Simulation summary

r²SCAN ΔSCF on r²SCAN+rVV10 geometries run on anatase TiO2(001) hydroxylated to 4.7 terminal OH groups/nm², F atom (bonded to Cl, and to Ti of the surface) of intact adsorbed ClF3, adsorption density 0.78 nm⁻² (remark: not checked against measurements; the real surface's full reconstruction is left out; partly dissociated, with a bond stretched by over 18%) finished: initial-state effect on the fluorine 1s binding-energy shift with respect to F bound to Cl in gas-phase ClF3, an average over 3 such atoms = 1.10 eV
r²SCAN ΔSCF on r²SCAN+rVV10 geometries run on clean hexagonal La2O3(0001), F atom (in ClF; bonded to Cl) of reacted ClF3 (split into ClF (on La) and 2 × F (on La)), adsorption density 0.83 nm⁻² (remark: not checked against measurements; other products may be lower) finished: initial-state effect on the fluorine 1s binding-energy shift with respect to F bound to Cl in gas-phase ClF3, an average over 3 such atoms = -0.99 eV